{"compound": "ordered GeSe0.25S0.75", "space_group": "P-1", "system": "tantalum interstitial (Ta_i), atomically ordered alloy", "method": "r2SCAN+rVV10", "remark": "this charge state isn't settled", "QTAIM charge of the Ta atom with the defect in the -1 charge state [e]": 1.43, "QTAIM charge of the Ta atom with the defect in the -2 charge state [e]": 1.37}